Calculated properties

1. Pb₅S₃Te₂ in R3̄m: MACE-MPA-0 (machine-learned potential) lowest Γ-point phonon frequency excluding acoustic modes (imaginary reported as negative) -27.00 cm⁻¹
2. NbPt₂Al₃ in Pmc2₁: MACE-MPA-0 (machine-learned potential) (remark: doubtful: it relaxed to a cell whose proportions differ from the given one's by over 8%) lowest Γ-point phonon frequency excluding acoustic modes (imaginary reported as negative) 52.94 cm⁻¹
3. Mg₄ZnO₅ in Immm: LDA lowest Γ-point phonon frequency excluding acoustic modes (imaginary reported as negative) 146.4 cm⁻¹, average high-frequency dielectric constant 3.446, polarization-averaged long-wavelength refractive index 1.856
4. RbC8 in P6/mmm: PBE lowest Γ-point phonon frequency excluding acoustic modes (imaginary reported as negative) 50.48 cm⁻¹
5. AuGaAl in P4mm: MACE-MPA-0 (machine-learned potential) lowest Γ-point phonon frequency excluding acoustic modes (imaginary reported as negative) 56.92 cm⁻¹
6. In₃Ga₂P₃As₂ in R3m: PET-OMat-S (machine-learned potential) lowest Γ-point phonon frequency excluding acoustic modes (imaginary reported as negative) 36.75 cm⁻¹
7. In₂PSb in R3̄m: MACE-MPA-0 (machine-learned potential) lowest Γ-point phonon frequency excluding acoustic modes (imaginary reported as negative) 56.89 cm⁻¹
8. Fe₂PtPd in P4/mmm: PBE lowest Γ-point phonon frequency excluding acoustic modes (imaginary reported as negative) 84.21 cm⁻¹
9. Ni₂GeSi in Pmc2₁: PET-OMat-S (machine-learned potential) lowest Γ-point phonon frequency excluding acoustic modes (imaginary reported as negative) 121.1 cm⁻¹
10. SrZn2AsSb in P3m1: MACE-MPA-0 (machine-learned potential) lowest Γ-point phonon frequency excluding acoustic modes (imaginary reported as negative) 52.93 cm⁻¹
11. TaNb₂C₃ in P3̄m1: PBEsol lowest Γ-point phonon frequency excluding acoustic modes (imaginary reported as negative) 125.8 cm⁻¹
12. Mo3InTe3 in P63/m: PBEsol lowest Γ-point phonon frequency excluding acoustic modes (imaginary reported as negative) -349.1 cm⁻¹
13. Pb₅SeTe₄ in R3̄m: PBEsol lowest Γ-point phonon frequency excluding acoustic modes (imaginary reported as negative) 31.64 cm⁻¹
14. HfZr5N6 in C2/m: PBEsol lowest Γ-point phonon frequency excluding acoustic modes (imaginary reported as negative) 126.5 cm⁻¹
15. ScTaC₂ in R3̄m: PET-MAD-S 1.6 (machine-learned potential) lowest Γ-point phonon frequency excluding acoustic modes (imaginary reported as negative) 150.9 cm⁻¹
16. AgCu₂AuSn₂ in I4mm: PET-OMAD-S (machine-learned potential) lowest Γ-point phonon frequency excluding acoustic modes (imaginary reported as negative) 50.17 cm⁻¹
17. FeCo2Pt3 in P4/mmm: EAM (force field) lowest Γ-point phonon frequency excluding acoustic modes (imaginary reported as negative) 65.32 cm⁻¹
18. BiSbSeTe₂ in R3m: PET-OMat-S+D3(BJ) (machine-learned potential) lowest Γ-point phonon frequency excluding acoustic modes (imaginary reported as negative) 46.07 cm⁻¹
19. SnGeS₂Se₂ in P2/m: PBE+D3(BJ) lowest Γ-point phonon frequency excluding acoustic modes (imaginary reported as negative) 75.52 cm⁻¹
20. MnFeNi₂ in P4mm: MEAM (force field) lowest Γ-point phonon frequency excluding acoustic modes (imaginary reported as negative) 118.2 cm⁻¹
21. CoAg in P6̄m2: PBE lowest Γ-point phonon frequency excluding acoustic modes (imaginary reported as negative) 89.18 cm⁻¹
22. HfIrSi₂ in Pmn2₁: PET-OMat-S (machine-learned potential) lowest Γ-point phonon frequency excluding acoustic modes (imaginary reported as negative) 83.28 cm⁻¹
23. Hf3SSe5 in Cm: PET-OMAD-S+D3(BJ) (machine-learned potential) lowest Γ-point phonon frequency excluding acoustic modes (imaginary reported as negative) 59.25 cm⁻¹
24. InGaS2 in R3m: PBE+D3(BJ) lowest Γ-point phonon frequency excluding acoustic modes (imaginary reported as negative) 56.22 cm⁻¹
25. InGa₃AlAs₅ in Cm: PET-OMAD-S (machine-learned potential) lowest Γ-point phonon frequency excluding acoustic modes (imaginary reported as negative) 47.44 cm⁻¹
26. HfZrMo₂C₄ in C2/m: PET-MAD-S 1.6 (machine-learned potential) lowest Γ-point phonon frequency excluding acoustic modes (imaginary reported as negative) 74.58 cm⁻¹
27. SrLaPd4As4 in C2/m: PBEsol lowest Γ-point phonon frequency excluding acoustic modes (imaginary reported as negative) 35.36 cm⁻¹
28. ZrSiC₂ in R3m: SevenNet-0 (machine-learned potential) lowest Γ-point phonon frequency excluding acoustic modes (imaginary reported as negative) 141.6 cm⁻¹
29. Cd5Se4Te in I-4m2: PET-OMAD-S+D3(BJ) (machine-learned potential) lowest Γ-point phonon frequency excluding acoustic modes (imaginary reported as negative) 25.30 cm⁻¹
30. WMoS₂Se₂ in Pm: PET-OMat-S+D3(BJ) (machine-learned potential) lowest Γ-point phonon frequency excluding acoustic modes (imaginary reported as negative) 120.8 cm⁻¹
31. MoGeSi in Cmcm: SevenNet-0 (machine-learned potential) lowest Γ-point phonon frequency excluding acoustic modes (imaginary reported as negative) 82.63 cm⁻¹
32. NbReSi₄ in C2/m: PET-OMat-S (machine-learned potential) lowest Γ-point phonon frequency excluding acoustic modes (imaginary reported as negative) 154.6 cm⁻¹